{"formula": "5-layer stack of MoS2 in AbA BcB CaC BcB CbC stacking", "case": "stacking written from the bottom layer up, anion sites capitalized", "xc": "HSE06 on r²SCAN+rVV10 geometries", "remark": "not checked against measurements", "theoretical E_gap [eV]": 1.47}